r²SCAN predicts that tetragonal TaVGe (space group P4/nmm) has a net moment of 0.00 μB/atom. r²SCAN predicts that Ir-193 Moessbauer spectrometry of monoclinic Li$_{2}$IrO$_{4}$ (space group C2/m) has an isomer shift against Ir metal (Ir) of 1.07 mm/s.